Computed values

Crystal & System & Method & Remark & Solute binding energy relative to a substitutional site in bulk IrAl, negative if bound [eV] \\
\hline
IrAl (CsCl prototype), Σ3 (112)[1-10] symmetric tilt grain boundary, Ru on Ir site & Ir-site substitution, d = 1.4 Å from the GB plane, GB area per solute 0.88 nm² & r2SCAN & not checked against measurements & 0.36 \\